Calculated properties

formula  case  theory  Si-N Wiberg bond order (bond to the leaving group)  intrinsic atomic orbital charge on the central Si [e]  intrinsic atomic orbital charge on the leaving N [e]
seventh transition state in the aqueous cleavage of the Si-N bond of Si(NH2)F2-NH2 (a cluster model of silicon nitride) by water (helped by H3PO4)  3 further explicit waters, etchant at 1 mol/L, associative path; at this point: Si-N breaks  ωB97M-V/SMD//B3LYP-D4  0.08  1.94  -0.85
second transition state in the aqueous cleavage of the Si-N bond of Si(NHSiH3)2(NH2)-NH2 (a cluster model of silicon nitride) by F⁻  3 further explicit waters, etchant at 1 mol/L, associative path; at this point: H transfer  ωB97M-V/SMD//B3LYP-D4  0.55  1.74  -0.91